First-principles data

Crystal & Space group & Case & experiment & Method & Remark & Enthalpy of formation [eV per atom] \\
\hline
monoclinic Hf$_2$S$_3$Se$_3$Zr & Cm, monoclinic & - & - & PET-OMAD-S+D3(BJ) (machine-learned potential) & - & -1.51 \\
cubic Cd$_4$SSe$_3$ & P$\bar{4}$3m, cubic & - & - & SevenNet-l3i5 (machine-learned potential) & - & -0.63 \\
cubic F$_6$KRbZn$_2$ & Fm$\bar{3}$m, cubic & - & - & PET-MAD-S 1.6 (machine-learned potential) & - & -2.85 \\
Li2TiMoO6 & R3 & - & - & DFT-PBEsol & - & -2.47 \\
rhombohedral GeMg$_2$O$_6$Si & R3, rhombohedral & - & - & MACE-MPA-0 (machine-learned potential) & - & -2.49 \\
Cr2F3Cl3 & R3 & sheet, 1 layer & - & rev-vdW-DF2 & - & -1.86 \\
BiSb3Se2Te4 & Cm & - & - & PBE+D3(BJ) & - & -0.22 \\
orthorhombic F$_4$MgZn & Cmmm, orthorhombic & - & - & DFT-PBEsol & doubtful: it includes the strain energy of another functional's geometry & -2.90 \\
rhombohedral CdClNZn & R3m, rhombohedral & - & - & DFT-PBEsol & - & -0.18 \\
orthorhombic MoReS$_4$ & Pmmn, orthorhombic & free-standing 2D crystal, 1 layer & - & rev-vdW-DF2 & - & -0.70 \\
trigonal MgSe$_2$Zn & P3m1, trigonal & - & - & DFT-PBEsol & - & -0.92 \\
h-tungsten trioxide & P6/mmm, hexagonal & - & WO3 (yellow, P21/c): formation enthalpy = -200.8 kcal/mol (298 K) & DFT-r2SCAN & - & -2.27 \\
GeSb2Se2Te2 & R3m & sheet, 1 layer & - & MACE-MPA-0 (machine-learned potential) & doubtful: it includes the strain energy of another functional's geometry & -0.18 \\
Bi2Sb2Se3Te3 & Cm & - & - & PET-OMAD-S+D3(BJ) (machine-learned potential) & - & -0.24 \\
cubic CdMg$_3$Se$_4$ & P$\bar{4}$3m, cubic & - & - & PBEsol+D3(BJ) & doubtful: it includes the strain energy of another functional's geometry & -0.98 \\
cubic Ag$_3$Pb & Fm$\bar{3}$m, cubic & - & - & SevenNet-l3i5 (machine-learned potential) & - & 0.08 \\
BiSbS3 & C2/m & - & - & PET-OMat-S+D3(BJ) (machine-learned potential) & - & -0.36 \\
trigonal AlAsGaN & P3m1, trigonal & - & - & DFT-PBEsol & - & -0.37 \\
Cd3ZnSe2Te2 & Cm & - & - & PET-OMat-S (machine-learned potential) & - & -0.53 \\
rhombohedral antimony telluride (Sb$_2$Te$_3$) & R$\bar{3}$m, rhombohedral & free-standing 2D crystal, 1 layer & - & SevenNet-0+D3(BJ) (machine-learned potential) & - & -0.07 \\
triclinic AlGa$_2$Li$_3$O$_5$S & P1, triclinic & - & - & WC & - & -2.05 \\
cubic AgAu$_3$Cd$_4$Sb$_4$ & P$\bar{4}$3m, cubic & - & - & PET-OMAD-S (machine-learned potential) & - & -0.08 \\
monoclinic Cd$_3$HgS$_3$Te & Cm, monoclinic & - & - & DFT-PBEsol & - & -0.43 \\
IrSn2 & Fm-3m & - & - & PBE+rVV10L & - & -0.33 \\